Calculated properties

formula	symmetry	case	theory	atomic volume [A^3/atom]
FeNi3Al4	P4/mmm	+1.2% biaxial strain in the (100) plane	r²SCAN	11.8
Ti<sub>2</sub>CuPb	P4/mmm, no. 123	-	HSE12s	17.3
ScHfZnIn	P4mm	-	MS0	19.7
ordered Cs<sub>0.5</sub>K<sub>0.5</sub>InO	Cm, no. 8	-	r2SCAN+D3(BJ)	25.2
Sr<sub>3</sub>Ca<sub>3</sub>SnS<sub>8</sub>	R-3m, no. 166	uniaxial strain ∥ [11-20]: -3%	GGA-PBEsol	25.2
V<sub>4</sub>Au<sub>2</sub>CN	P-3m1, no. 164	-	r²SCAN	12.3
MgCu<sub>2</sub>Ga	P4/mmm, no. 123	-	r²SCAN	13.9
Heusler TiPd<sub>2</sub>Sn	Fm-3m, no. 225	-	r2SCAN+SOC	16.5